Simulation summary

HS [P6$_{3}$mc] / r2SCAN+rVV10 / enthalpy of formation 0.29 eV/atom
Li2Co3TaO8 [R-3m] / DFT (PBE) (remark: doubtful: it includes the strain energy of another functional's geometry) / enthalpy of formation -1.75 eV/atom
MoO2 [P-3m1] / r2SCAN+D3(BJ) / enthalpy of formation -1.71 eV/atom; vs expt.: MoO2 (monoclinic, P21/c): formation enthalpy -589 kJ/mol
LiBiSn$_{2}$O$_{6}$ [R3] / SevenNet-0 (machine-learned potential) / cell volume per atom 13.0 Å3/atom
TiSiC$_{2}$ [P3m1], under biaxial strain of +2% in the (0001) plane, other dimensions fixed / DFT (PBE) / ⟨d$_{NN}$⟩ 1.947 Å / shortest C–neighbor distance in the first coordination shell 1.901 Å / longest C–neighbour distance in the first coordination sphere 2.144 Å
GeSb2Te4 [R-3m], +2% uniaxial strain along [1-100], other dimensions held / DFT-LDA (remark: doubtful) / mean density of states in a window of roughly ±0.2 eV centred on E$_{F}$ 0.337 states/eV per atom
MnVO$_{4}$ [Pmn2$_{1}$], +2.25% shear deformation between [100] and [001] / DFT (PBE) / net spin moment 0.67 Bohr magnetons per atom
Cd$_{2}$Sn$_{3}$O$_{8}$ [C2/m] / MACE-MPA-0 (machine-learned potential) (remark: without LO-TO splitting) / highest Γ-point phonon frequency 609 cm-1